Calculated properties

We ran MS0 on CaMgInZn4 in I-4m2 and found that its density of states within about 0.4 eV of the Fermi level is 0.343 states/eV per atom.
When Pt24HfIn15 in P-6m2 is calculated with optB86b-vdW, the density of states within about 0.4 eV of the Fermi level is 0.253 states/eV per atom.
When Sn substituting for Sb in Gd4Sb3 in I-43d (1 in 12) is calculated with SOGGA, the density of states within about 0.4 eV of the Fermi level is 2.653 states/eV per atom, the spin polarisation near the Fermi level is -72.25 %, the net spin moment of the cell is 119.9 μB and the largest spin moment on one atom is 6.965 μB.
When the neutral point defect Si_Al in Fe5Al2Si in Fmmm (32-atom supercell) is calculated with DFT (PBEsol) (remark: doubtful: the average over energy may be far from the value at the Fermi level itself, and can even change the other way), the density of states within about 0.4 eV of the Fermi level is 0.797 states/eV per atom.
We ran r2SCAN meta-GGA on the point defect Fe_Mo in WMo2Cr in P4/mmm (1 out of 16) (remark: doubtful: the cells may be in different spin or electronic states, so their differences needn't come from the stated change) and found that its density of states within about 0.4 eV of the Fermi level is 0.580 states/eV per atom and its net spin moment of the cell is 5.798 μB.
When LaYCo2 in C2 is calculated with DFT-LDA, the density of states within about 0.4 eV of the Fermi level is 1.281 states/eV per atom.
We ran HSE06 hybrid DFT on the point defect In_Zn in MgTiZn2 in P4/mmm (1 out of 16) and found that its density of states within about 0.4 eV of the Fermi level is 0.425 states/eV per atom.
We ran r2SCAN meta-GGA on Sn3Ge4 in C2/m and found that its density of states within about 0.4 eV of the Fermi level is 0.049 states/eV per atom.
When the neutral point defect v_Au (next to 6 Au, 2 Ca and 6 La) in CaLa5Au6 in C2/m (24-atom supercell) is calculated with DFT (PBEsol), the density of states within about 0.4 eV of the Fermi level is 0.918 states/eV per atom.
When a neutral Hf vacancy (site 3 of 4) in Hf3TiN4 in C2/m (48-atom cell) is calculated with r2SCAN meta-GGA, the density of states within about 0.4 eV of the Fermi level is 0.308 states/eV per atom.
When Sr substituting for K in a sheet of KOsOBr4 (1 in 4) is calculated with r2SCAN meta-GGA, the density of states within about 0.4 eV of the Fermi level is 0.551 states/eV per atom, the spin polarisation near the Fermi level is -6.75 % and the largest spin moment on one atom is 0.129 μB.
We ran r2SCAN meta-GGA on the point defect Ge_Al (6-fold site) in Ti6Al7 in R-3m (1 out of 28) and found that its density of states within about 0.4 eV of the Fermi level is 0.575 states/eV per atom.